When W3NbS8 [P-6m2] is calculated with GGA-PBE (remark: doubtful), the density of states within about 0.4 eV of the Fermi level is 0.185 states/eV per atom.
We ran PBE+D3 on AlB₅Sb₆ [P-62m, #189] and found that its volume is 24 Å³ per atom.